Simulation summary

Formula, Space group, Case, Functional, Remark, γ_surf [J/m²]
V2Al3, P4132, "(001) surface, 6.6 Å film", HSE, doubtful: it includes the strain energy of another functional's geometry, 1.82
Al2Si2O7, "C2/m, no. 12", "(010) face, 12.2 Å thin film", r2SCAN+D3(BJ), -, 1.54
In3Ti3Sc, "P63/m, no. 176", "(0001) face, 9.4 Å thin film", PET-MAD-S 1.6 (machine-learned potential), -, 1.25
Sr2Ag3In6, P-62m, "(10-10) surface, 14.6 Å film", GGA-PBEsol, -, 0.73
TiNiAl2, P4/mmm, "(110) surface, 4.0 Å film", r²SCAN, doubtful: it includes the strain energy of another functional's geometry, 1.75
VB3, "C2/m, no. 12", "(001) face, 5.5 Å thin film", r2SCAN+rVV10, -, 3.05
Cu2SiTe3, Imm2, "(100) surface, 6.3 Å film", r2SCAN+SOC, doubtful: it includes the strain energy of another functional's geometry, 0.30
ZrSrO3, "C2/c, no. 15", "(001) face, 5.5 Å thin film", HSE, -, 0.86